Calculated properties

Ge4SeS3 (No. 2), platinum atom occupying a germanium lattice site, an ordered alloy, on the 2i site with 2 S + 1 Se neighbours at a mean 2.48 Å, with the pure elements as reservoirs by rev-vdW-DF2 with HSE06 band edges (remark: not checked against measurements) → ΔHf (EF = E_VBM + Eg/2) 0.90 eV, thermodynamically stable charge state at EF = E_VBM + Eg/2 -2 e
Ge4Se3S (No. 2), calcium atom occupying a germanium lattice site, an ordered alloy, on the 2i site with 1 S + 2 Se neighbours at a mean 2.53 Å, with the pure elements as reservoirs by rev-vdW-DF2 with HSE06 band edges (remark: not converged with the cell's size; not checked against measurements) → ΔHf (EF = E_VBM + Eg/2) -3.09 eV, thermodynamically stable charge state at EF = E_VBM + Eg/2 0.00 e
α-As2Se3, chromium in an interstitial position, with the pure elements as reservoirs by rev-vdW-DF2 with HSE06 band edges (remark: a lower state may be missing; not checked against measurements) → ΔHf (EF = E_VBM + Eg/2) 0.37 eV, thermodynamically stable charge state at EF = E_VBM + Eg/2 2 e
Zn4SeS3 (P-43m), interstitial Na, an ordered alloy, with the pure elements as reservoirs by rev-vdW-DF2 with HSE06 band edges (remark: a lower state may be missing; not checked against measurements) → ΔHf (EF = E_VBM + Eg/2) 0.23 eV, thermodynamically stable charge state at EF = E_VBM + Eg/2 1 e
GaAl7N8 (No. 8), potassium atom occupying a gallium lattice site, an ordered alloy, with the pure elements as reservoirs by rev-vdW-DF2 with HSE06 band edges (remark: not converged with the cell's size; not checked against measurements) → ΔHf (EF = E_VBM + Eg/2) 6.26 eV, thermodynamically stable charge state at EF = E_VBM + Eg/2 -2 e
InAl7N8 (No. 8), platinum atom occupying an indium lattice site, an ordered alloy, with the pure elements as reservoirs by HSE06 (remark: a hybrid suits this metal reservoir poorly; not checked against measurements) → ΔHf (EF = E_VBM + Eg/2) 3.86 eV, thermodynamically stable charge state at EF = E_VBM + Eg/2 0.00 e, E_form at the VBM (q = +2) 1.71 eV, E_form at the VBM (q = +1) 2.37 eV, E_form at the VBM (q = 0) 3.86 eV, E_form at the VBM (q = -1) 6.60 eV
MgZn3Se4 (No. 215), tin atom occupying a zinc lattice site, an ordered alloy, with the pure elements as reservoirs by HSE06 (remark: not checked against measurements) → ΔHf (EF = E_VBM + Eg/2) 2.09 eV, thermodynamically stable charge state at EF = E_VBM + Eg/2 1 e, E_form at the VBM (q = +2) -0.51 eV, E_form at the VBM (q = +1) 0.77 eV, E_form at the VBM (q = 0) 2.36 eV
rhombohedral BaTiO3 (R3m), Rh on Ba's site, with the pure elements as reservoirs by rev-vdW-DF2 with HSE06 band edges (remark: not checked against measurements) → ΔHf (EF = E_VBM + Eg/2) 7.67 eV, thermodynamically stable charge state at EF = E_VBM + Eg/2 1 e